amorphous Si3N4 with 4.3 NH2 and 4.3 NH per nm², reaction N-H* + MoO2(acac)2 → N-MoO(OH)(acac)2* (MoO2(acac)2 = bis(acetylacetonato)dioxomolybdenum), 2.33 nm² cell, gas at 10 Pa by transition-state theory on rev-vdW-DF2//r2SCAN+rVV10 (remark: this method missed its lab check on sticking probabilities; its edge-sharing tetrahedra may be unusually reactive; one patch of a glass that a learned potential made; the slab has a lower form; with estimated vibrations) -> log10 of the first-order rate constant for reaction of the adsorbed species, in s⁻¹, at 250 °C 5.3
bare Mo(110), reaction Mo(PhEt)2 → Mo(PhEt)* + PhEt* (Mo(PhEt)2 = bis(ethylbenzene)molybdenum) at a full inhibitor layer of butanethiol (bound by BuSH → C4H9S* + ½ H2; 5.9 per nm²), 1.54 nm² cell, gas at 10 Pa by transition-state theory on rev-vdW-DF2//r2SCAN+rVV10 (remark: not checked against measurements; a surface atom is drawn up, over an unknown barrier; from a constrained structure, not a true saddle; the top may be a constrained point on the way into the layer; with estimated vibrations) -> log10 of the first-order rate constant for reaction of the adsorbed species, in s⁻¹, at 250 °C -74.2
Cu₂O(100) with 5.6 bridging OH per 100 Å² (model for the native oxide on copper), reaction O-H* + MoOF4 → O-MoF4(OH)*, 10 Pa gas pressure, 1.43 nm² cell by transition-state theory on rev-vdW-DF2//r2SCAN+rVV10 (remark: this method missed its lab check on sticking probabilities; an electron probably moves on adsorption; with estimated vibrations) -> log10 of the first-order rate constant for reaction of the adsorbed species, in s⁻¹, at 250 °C 2.3
bare Ru(0001) slab, reaction Hf(NMe2)4 → Hf(NMe2)3* + NMe2* (Hf(NMe2)4 = tetrakis(dimethylamido)hafnium) at a full inhibitor layer of N,N-dimethylaniline (bound by PhNMe2 → C8H10N* + ½ H2; 1.9 per nm²), 10 Pa gas pressure, 1.57 nm² cell by transition-state theory on rev-vdW-DF2//r2SCAN+rVV10 (remark: not checked against measurements; from a constrained structure, not a true saddle; the inhibitors move aside, over an unknown barrier; with estimated vibrations) -> log10 of the first-order rate constant for reaction of the adsorbed species, in s⁻¹, at 250 °C -12.0
amorphous TiO₂ with 4.1 OH/nm², reaction Ru(tmm)(CO)3 → Ru(tmm)(CO)2* + CO (Ru(tmm)(CO)3 = tricarbonyl(trimethylenemethane)ruthenium) at a full inhibitor layer of ethanol (bound by EtOH + OH* → C2H5O* + H2O; 4.1 per nm²), 10 Pa gas pressure, 1.46 nm² cell by transition-state theory on HSE06-D3(BJ)//r2SCAN+rVV10 (remark: not checked against measurements; one patch of a glass that a learned potential made; with estimated vibrations) -> log10 of the first-order rate constant for reaction of the adsorbed species, in s⁻¹, at 250 °C -6.9
methylated amorphous SiO2 (a model of SiOCH), with 2.8 Si-CH3 and 1.4 OH per nm², reaction [C4H7O2]* + Ru(tmm)(CO)3 → [C4H7O2]Ru(tmm)(CO)2* + CO (Ru(tmm)(CO)3 = tricarbonyl(trimethylenemethane)ruthenium) at a full inhibitor layer of butanoic acid (bound by nPrCOOH + OH* → C4H7O2* + H2O; 0.7 per nm²), 1.45 nm² cell, gas at 10 Pa by transition-state theory on optB88-vdW//r2SCAN+rVV10 (remark: not checked against measurements; an unconfirmed saddle; one patch of a glass that a learned potential made; the slab may have a lower form; with estimated vibrations) -> log10 of the first-order rate constant for reaction of the adsorbed species, in s⁻¹, at 250 °C -5.0
amorphous Al₂O₃ with 7.2 OH/nm², reaction O-H* + acetone → O-(acetone·H)*, 10 Pa gas pressure, 1.11 nm² cell by transition-state theory on rev-vdW-DF2//r2SCAN+rVV10 (remark: this method missed its lab check on sticking probabilities; includes a surface proton's move; one patch of a glass that a learned potential made; the slab has a lower form; with estimated vibrations) -> log10 of the first-order rate constant for reaction of the adsorbed species, in s⁻¹, at 250 °C 1.8
bare TiN(100), reaction WCl5 → WCl4* + Cl* at a full inhibitor layer of acetic acid (bound by AcOH → C2H3O2* + ½ H2; 5.6 per nm²), 1.78 nm² cell, gas at 10 Pa by transition-state theory on optB88-vdW//r2SCAN+rVV10 (remark: not checked against measurements; a higher saddle may lie on the way; each molecule is taken to wait as the bound ion; the adsorbed precursor is ionized, so this holds only at about one per cell; with estimated vibrations) -> log10 of the first-order rate constant for reaction of the adsorbed species, in s⁻¹, at 400 °C -11.2
bare W(110) slab, reaction [C3H7O]* + HfCp(NMe2)3 → NMe2* + [C3H7O]Hf(C5H5)(NMe2)2 (HfCp(NMe2)3 = (cyclopentadienyl)tris(dimethylamido)hafnium) at a full inhibitor layer of isopropanol (bound by iPrOH → C3H7O* + ½ H2; 4.0 per nm²), less one molecule per cell,, 10 Pa gas pressure, 1.48 nm² cell by transition-state theory on rev-vdW-DF2//r2SCAN+rVV10 (remark: not checked against measurements; from a constrained structure, not a true saddle; the top may be a constrained point on the way into the layer; with estimated vibrations) -> log10 of the first-order rate constant for reaction of the adsorbed species, in s⁻¹, at 250 °C -1.1
Si0.5Ge0.5(100), with OH on each dimer's Si and H on its Ge, on alternate sides of the row, reaction Ge-H* + aniline → Ge-NHPh* + H2, 10 Pa gas pressure, 1.22 nm² cell by transition-state theory on HSE06-D3(BJ)//r2SCAN+rVV10 (remark: r2SCAN+rVV10 missed its lab check on sticking probabilities; one random arrangement of the alloy; with estimated vibrations) -> log10 of the first-order rate constant for reaction of the adsorbed species, in s⁻¹, at 250 °C -4.3
hydroxylated (-111) surface of monoclinic ZrO₂, with 4.5 bridging OH groups per nm², reaction RuCpEt(CO)2 → Ru(C5H5)(CO)2* + Et* (RuCpEt(CO)2 = dicarbonyl(cyclopentadienyl)(ethyl)ruthenium), 10 Pa gas pressure, 1.33 nm² cell by transition-state theory on optB88-vdW//r2SCAN+rVV10 (remark: r2SCAN+rVV10 missed its lab check on sticking probabilities; a higher saddle may lie on the way; a lower path may exist; the saddle covers only part of the step; with estimated vibrations) -> log10 of the first-order rate constant for reaction of the adsorbed species, in s⁻¹, at 250 °C -4.2
amorphous Ta₂O₅ with 4.7 OH/nm², reaction O-H* + Mo(NtBu)2(NMe2)2 → O-Mo(NtBu)(NHtBu)(NMe2)2* (Mo(NtBu)2(NMe2)2 = bis(tert-butylimido)bis(dimethylamido)molybdenum), 10 Pa gas pressure, 1.27 nm² cell by transition-state theory on HSE06-D3(BJ)//r2SCAN+rVV10 (remark: r2SCAN+rVV10 missed its lab check on sticking probabilities; a lower, reacted state exists; crowded by its periodic images; one patch of a glass that a learned potential made; the slab has a lower form; with estimated vibrations) -> log10 of the first-order rate constant for reaction of the adsorbed species, in s⁻¹, at 250 °C 6.4
bare Cu(111), reaction HfCp(NMe2)3 → Hf(C5H5)(NMe2)2* + NMe2* (HfCp(NMe2)3 = (cyclopentadienyl)tris(dimethylamido)hafnium) at a full inhibitor layer of acetylacetone (enol) (bound by Hacac → C5H7O2* + ½ H2; 2.7 per nm²), less one molecule per cell,, 1.48 nm² cell, gas at 10 Pa by transition-state theory on optB88-vdW//r2SCAN+rVV10 (remark: not checked against measurements; an unconfirmed saddle; the inhibitors move aside, over an unknown barrier; with estimated vibrations) -> log10 of the first-order rate constant for reaction of the adsorbed species, in s⁻¹, at 250 °C -4.0
bare C54-TiSi2(001), reaction Hf(NMe2)4 → C8H23HfN4* + H* (by C-H scission; Hf(NMe2)4 = tetrakis(dimethylamido)hafnium) at a full inhibitor layer of butylphosphonic acid (bound by BuPO3H2 → PC4H10O3* + H*; 3.8 per nm²), 1.57 nm² cell, gas at 10 Pa by transition-state theory on optB88-vdW//r2SCAN+rVV10 (remark: not checked against measurements; an unconfirmed saddle; the slab has a lower form; with estimated vibrations) -> log10 of the first-order rate constant for reaction of the adsorbed species, in s⁻¹, at 250 °C -7.2
amorphous HfO₂ with 6.7 OH/nm², reaction [C2F3O2]* + Hf(NMe2)4 → NMe2* + [C2F3O2]Hf(NMe2)3* (Hf(NMe2)4 = tetrakis(dimethylamido)hafnium) at a full inhibitor layer of CF3COOH (bound by CF3COOH + OH* → C2O2F3* + H2O; 4.2 per nm²), less one molecule per cell,, 10 Pa gas pressure, 1.19 nm² cell by transition-state theory on optB88-vdW//r2SCAN+rVV10 (remark: not checked against measurements; from a constrained structure, not a true saddle; one patch of a glass that a learned potential made; the constraint may raise the top; with estimated vibrations) -> log10 of the first-order rate constant for reaction of the adsorbed species, in s⁻¹, at 250 °C 1.4
Si(100)-(2×1):H with one H per dimer atom, reaction Ru(C6H6)(chd) → RuC12H14(H)* (in which its Ru-C bond parts, with what it took from the surface in brackets; Ru(C6H6)(chd) = (benzene)(1,3-cyclohexadiene)ruthenium), 10 Pa gas pressure, 1.18 nm² cell by transition-state theory on optB88-vdW//r2SCAN+rVV10 (remark: r2SCAN+rVV10 missed its lab check on sticking probabilities; a lower path may exist; with estimated vibrations) -> log10 of the first-order rate constant for reaction of the adsorbed species, in s⁻¹, at 250 °C 1.3